The band of the bend of CH bonded to two C and Ru (mixed with the Si-O stretch of OH bonded to Ru and Si; the 5th highest in wavenumber of 5 such; 7 modes per cell) at the reacting site before the step O-Ru(C5H5)* + HCOOH → O-Ru(O2CH)* + CpH (earlier: RuCp2 binds at O-H and loses Cp as CpH) on (101)-oriented alpha-cristobalite SiO₂ with 4.9 Q3 Si-OH surface sites per nm² (1.6 nm² cell) was studied in GGA-PBEsol (remark: not checked against measurements), where its out-of-plane IR intensity per cell equals 79 km/mol.
The band of the scissor of AsH2 bonded to Si (one mode per cell) at the reacting site after the step AsH3(g) → AsH2* + H* (at the two atoms of one dimer (bare Si and bare Ge)) on clean Si(001)-2×1 (2.4 nm² cell) was studied in GGA-PBEsol (remark: not checked against measurements; the product may have lower forms), where its out-of-plane IR intensity per cell equals 0.2 km/mol.